The reaction [C4H9O3P]H* + MoF6 → [C4H9O3P]MoF5* + HF at a full inhibitor layer of butylphosphonic acid (bound by BuPO3H2 → PC4H10O3* + ½ H2; 5.9 per nm²), less one molecule per cell, on Mo(110) (clean surface) (supercell area of 1.54 nm²) was studied in rev-vdW-DF2//r²SCAN+rVV10 (remark: not checked against measurements; from a constrained structure, not a true saddle; the reference layer relaxed to a lower form; the top may be a constrained point on the way into the layer), where its saddle-point energy relative to the isolated reactants equals -0.10 eV.